At the r2SCAN+SOC level, a Pt-for-Cr substitution in KCrO2 in C2/m, #12 (1-in-8 replacement) (remark: doubtful: the run may have ended in a false, metastable or unconverged electronic or spin state) shows a net spin moment of the cell of 2.035 μB.

According to HSE12s, Cs2RbI3(100) in Immm, #71 (5.3 Å slab) has an ionization energy of 6.06 eV.

According to r2SCAN+D4, LuCd8S9 in Cm, #8 (closely spaced dopants) (remark: doubtful) has an interaction energy of the pair (negative for attraction) of 0.403 eV.

At the PBEsol level, a neutral Ga antisite on the As site (next to 1 Al and 3 Ga) in Ga3AlAs2Sb2 in P1, #1 (32 atoms/cell) (remark: doubtful) shows a net spin moment of the cell of 0.466 μB and a largest spin moment on one atom of 0.047 μB.

According to HSE06, the (11-20) surface of LaAuGe in P-6m2 (4.4 Å film) has a work function of 3.48 eV.

According to PBEsol, Ag3Pd3InSb in Imm2 has a density of states within about 0.4 eV of the Fermi level of 0.391 states/eV per atom and a highest zone-centre vibration of the computed cell of 169.8 cm⁻¹.

According to PET-MAD-S 1.6 (machine-learned potential), Mg6BiSbN in F-43m, #216 has a volume of 19.9 Å³ per atom.

At the mBEEF level, a neutral Sr antisite on the Cs site (14-fold site) in Cs2Sr2AsSb in P4mm, #99 (24 atoms/cell) shows a largest spin moment on one atom of 0.029 μB.

At the LDA level, a (110) film of YScAuAg (about 10 Å thick, with Zn for the outermost Ag) shows a work function of 3.73 eV.

According to r2SCAN, the (110) surface of Pt5Cu in C2/m (8.0 Å film) has a surface energy of 2.00 J/m².

According to r2SCAN, a Te-for-Nb substitution in fergusonite GdNbO4 (1-in-4 replacement) has a substitution energy of 7.76 eV.

At the HSE06+D3 level, a 2D slab of SrBi2O4 in R-3m, #166 (thickness 1 layer) shows a cleavage energy of 0.20 J/m².

According to HSE06, FePd3Pt in Cm, #8 has a magnetic moment of 0.96 μB per atom.

At the optB86b-vdW level, a Nb-for-Sc substitution in Sc2CoAl8 in P4/mmm, #123 (1-in-8 replacement) shows a density of states within about 0.4 eV of the Fermi level of 0.342 states/eV per atom.

At the PBEsol level, Mg2Zn8Se2Te5S3 in Pm, #6 shows a mean distance from Te to its 4 nearest neighbours of 2.625 Å and a mean distance from S to its 4 nearest neighbours of 2.400 Å.

According to LDA, a neutral Nb antisite on the Ru site (13-fold site) in NbRu3Si2 in P4/mmm, #123 (relative to the pure elements, supercell of 24 atoms) (remark: doubtful: it includes the strain energy of another functional's geometry) has a formation energy of 1.18 eV.

At the r2SCAN level, TaMoS3Se in Cm, #8 shows a density of states within about 0.4 eV of the Fermi level of 0.475 states/eV per atom.

According to HSE06, La8AgGa2(010) in C2/m, #12 (7.7 Å slab) has a density of states within about 0.2 eV of the Fermi level of 0.919 states/eV per atom.

At the MS-PBEl level, Pd4AgSn in C2/m (remark: doubtful: it includes the strain energy of another functional's geometry) shows a formation energy of -0.33 eV per atom.

At the r2SCAN level, a Nb-for-Ta substitution (site 1 of 2) in Ta2WMoC4 in P3m1, #156 (1-in-8 replacement) shows a density of states within about 0.4 eV of the Fermi level of 0.466 states/eV per atom.

According to PBEsol, Bi3SeS3 in P21/m has a formation energy of -0.30 eV per atom.

At the HSE06 level, a neutral F monovacancy (site 1 of 2) in LiH2AsOF6 in Imma, #74 (44 atoms/cell) (remark: doubtful) shows a theoretical widest gap near the Fermi level of 2.642 eV.

According to HISS, Au2Cu2Sn3Bi in P3m1, #156 has a density of states within about 0.4 eV of the Fermi level of 0.352 states/eV per atom.

At the r2SCAN level, Sn3SiGe in Imma, #74 shows a longitudinal speed of sound in a polycrystal of 4.346 km/s, a transverse speed of sound in a polycrystal of 2.523 km/s and an elastic Debye temperature of 270.3 K.

According to r2SCAN+D3(BJ), the (100) surface of LaAuInGa2 in Imm2 (8.7 Å film) has a theoretical band gap of 0.00 eV.

According to LDA, Zn2HgS3 in Cmc21 (remark: doubtful: it includes the strain energy of another functional's geometry) has a formation energy of -0.70 eV per atom.

At the BEEF-vdW level, I substituting for Se (site 1 of 2) in Hg2Zn3S3Se2 in R3m (1 in 8) shows a theoretical gap between filled and empty levels of 0.000 eV.

According to MACE-MPA-0 (machine-learned potential), VWGeSi3(110) in P4mm, #99 (6.8 Å slab) has a surface energy of 1.64 J/m².

According to optB88-vdW, Ba2Ag4Sn3Ge in Amm2, #38 has a density of states within about 0.4 eV of the Fermi level of 0.392 states/eV per atom.

According to PBEsol, Hf2Ta2CN3(11-20) in P-3m1, #164 (7.7 Å slab) has a density of states within about 0.2 eV of the Fermi level of 0.571 states/eV per atom.

According to r2SCAN+rVV10, CaRhGa3 in I4mm has a volume of 18.8 Å³ per atom.

According to HSE06, a Bi-for-Ge substitution (site 3 of 6) in Sn2SiGe3 in P1, #1 (1-in-12 replacement) (remark: doubtful) has a substitution energy of 1.08 eV.